Simulation summary

C₅H₆N₄OS (C2/c) / r²SCAN+rVV10 / nitrogen 2p occupation number per atom 3.5 / centroid of the occupied N 2p PDOS (E_VBM = 0) -5.32 eV / sulfur 3p occupation number per atom 4.4 / centroid of the occupied S 3p PDOS (E_VBM = 0) -1.33 eV
Na₄Tb₃YSe₈ (R3̄m) / r²SCAN+rVV10 / minimum terbium–selenium bond distance d_min 2.87 Å / minimum yttrium–selenium bond distance d_min 2.87 Å / minimum sodium–selenium bond distance d_min 3.00 Å
Y₆As₃P₂Te (C2/m) / r2SCAN / density of states at the Fermi energy 0.17 per eV per atom
Sr₃Ge₅ (Fdd2) / r2SCAN / mean atoms-in-molecules (AIM) charge on Sr 1.38 e / mean atoms-in-molecules (AIM) charge on Ge -0.83 e
ZnIn₄Ga₃ (C2/m) / r2SCAN / density of states at the Fermi energy 0.38 per eV per atom
Ta₇Co₆ (R3̄m) / r2SCAN / μ_0M 0.065 T / spin polarization P at the Fermi energy -10 %
Mo2CrSi6 (C222) / r²SCAN with spin–orbit coupling / hole-band spin splitting 0.00 meV / spin splitting Δ_CB 0.00 meV / CB spin-splitting coefficient α 0.11 eV Å
CaY2O4 (Cmcm) / r2SCAN / C44 80.1 GPa / C55 14.2 GPa / C66 55.2 GPa
CuFeCrTe₄ (P4₁22) / r2SCAN / μ_0M 0.28 T / spin polarization P at the Fermi energy 43 %
LaAlNpO₆ (P3̄1c) / r2SCAN / E_above_hull 44 meV per atom / cohesive energy E_c 6.52 eV atom⁻¹ / crystallographic density D_x 6.64 g/cm^3 / ΔH_f (incl. SOC) -3.341 eV atom⁻¹
V(PO₄)F (P1̄) / r²SCAN+U / average Bader volume per V atom 6.7 Å³ / average Bader volume per P atom 2.7 Å³ / average Bader volume per O atom 15.1 Å³ / average Bader volume per F atom 13.3 Å³
CaMg₂Sn₂ (P4/nmm) / r2SCAN / interband imaginary permittivity ε″ at 0.5 eV 15 / interband imaginary permittivity ε″ at 0.75 eV 5.3 / interband imaginary permittivity ε″ at 1 eV 6.1 / interband imaginary permittivity ε″ at 1.25 eV 6.4 / interband imaginary permittivity ε″ at 1.5 eV 11 / interband imaginary permittivity ε″ at 2 eV 19
RbLiSnSb₂ (I4̄m2) / r²SCAN+rVV10 / DOS-weighted average of E − E_F over occupied Sb 5s states -8.77 eV / antimony 5p occupation number per atom 3.9 / DOS-weighted average of E − E_F over occupied Sb 5p states -1.95 eV
Ca₂Ir₂Cu (Immm) / r2SCAN / hyperbolic bandwidth 0.25 eV / average interband contribution to Im(ε) in the 800–2500 nm range 24
ordered Mg₀.₈₇₅Zn₀.₁₂₅ (I4/mmm) / r2SCAN / ρλ figure of merit along the worst transport axis 9.60 ×10⁻¹⁶ Ω m²
KScGeCl₆ (P3̄1c) / r²SCAN+rVV10 / V/N 28.3 Å3/atom
Mg2RuRhAs2 (Ibam) / r2SCAN / absorption cross section per unit volume of a small sphere in water from 400 to 700 nm 13 μm²/μm³ / absorption cross section per unit volume of a small sphere in water from 700 to 1350 nm 9.0 μm²/μm³
LaNi3Cu (Imma) / r2SCAN / d_NN(Ni–Ni) 2.35 Å / minimum nickel–copper bond distance d_min 2.38 Å / minimum lanthanum–nickel bond distance d_min 2.97 Å
Ta3Cr8In (P3m1) / r2SCAN / Re ε_r at 633 nm wavelength 7.8 / imaginary part of the dielectric function at 633 nm 34
Ba₂BeAs₂ (Ibam) / r²SCAN+rVV10 / V_zz(Ba) -5.24 ×10²¹ V/m² / Ba-site field-gradient asymmetry parameter 0.58 / magnitude of the Ba quadrupole coupling constant 29.9 MHz / highest ν_NQR(Ba) 15.8 MHz / V_zz(Be) 0.018 ×10²¹ V/m² / Be-site field-gradient asymmetry parameter 0.31
Fe₂NbIn (P4/mmm) / r2SCAN / R at λ = 450 nm 54 % / R at λ = 550 nm 57 % / R at λ = 633 nm 60 % / R at λ = 650 nm 60 %
Ba₂MgIr₄Ge₄ (Cmcm) / r2SCAN / ρλ figure of merit along the worst transport axis 170 ×10⁻¹⁶ Ω m²
WRh₂Zn₂ (Cmmm) / r2SCAN / V/N 14.6 Å3/atom
NiPt₅ (C2/m) / r2SCAN / C46 17.6 GPa